When niobium vanadium boride (Nb3V3B4) (Amm2, orthorhombic) is calculated with r²SCAN, the average Bader charge of Nb is 1.00 e, the average Bader charge of V is 0.79 e and the average Bader charge of B is -1.35 e.